Task: estimate the r2SCAN+rVV10, averaged at 300 K result for GeSiO4 (P3121).
Answer: direction-averaged hole mass 8.66 m_e

Q: What does r2SCAN+rVV10 give for Cs<sub>2</sub>Sn<sub>2</sub>S<sub>3</sub> (C2/c)?
A: The net spin moment is 0.00 μB per atom.

Q: What does r2SCAN+U+rVV10 give for MnAs<sub>2</sub>O<sub>4</sub> (P2<sub>1</sub>/c)?
A: The theoretical E<sub>g</sub>^dir is 3.72 eV.

Task: estimate the r2SCAN meta-GGA result for Ag<sub>4</sub>Zn<sub>3</sub> (I4/mmm).
Answer: mass density 9.39 g/cm³, decomposition energy (negative if stable) 19 meV/atom, cohesive energy of the solid 2.30 eV per atom and Fermi-level density of states 0.26 per eV per atom

Task: estimate the r2SCAN+rVV10 result for Y<sub>3</sub>Co<sub>2</sub>Al<sub>3</sub>H (Amm2).
Answer: theoretical band-gap energy 0.00 eV

Q: What does r2SCAN+rVV10 give for SrAgAuSnS<sub>4</sub> (I-4)?
A: The mass density is 5.71 g/cm³, the decomposition energy (negative if stable) is 101 meV/atom, the cohesive energy of the solid is 3.87 eV per atom and the Fermi-level density of states is 0.04 per eV per atom.

Q: What does r2SCAN+U+rVV10 give for MnScReO<sub>7</sub> (P-3)?
A: The cell volume per atom is 12.7 Å³/atom.

Q: What does r2SCAN+rVV10 give for ZrSnSeS2 (Pnma)?
A: The cell volume per atom is 24.9 Å³/atom.

Q: What does r2SCAN meta-GGA give for La4Si4O13 (Pc)?
A: The net spin moment is 0.00 μB per atom.

Q: What does r2SCAN meta-GGA give for the (123) surface of Sc<sub>5</sub>Zr<sub>2</sub>Ta<sub>3</sub>Os<sub>10</sub> (C2/m)?
A: The electron work function is 4.40 eV.

Q: What does HSE06+D3 give for copper(I) iodide (P-3m1)?
A: The net spin moment is 0.00 μB per atom.

Task: estimate the r2SCAN meta-GGA result for Ni<sub>3</sub>GaSi<sub>5</sub> (P3m1).
Answer: net spin moment 0.00 μB per atom